Simulation summary

CaC3H3Br2 (P-3) | an optimally tuned hybrid (PBE-based) | optimally tuned αSR 39.9 % | spatial spread of the Wannier orbital on which the hybrid functional is tuned 2.38 Å²
aluminum arsenide (P42/mnm) | an optimally tuned hybrid (PBE-based) | optimally tuned αSR 30.8 % | spatial spread of the Wannier orbital on which the hybrid functional is tuned 2.93 Å²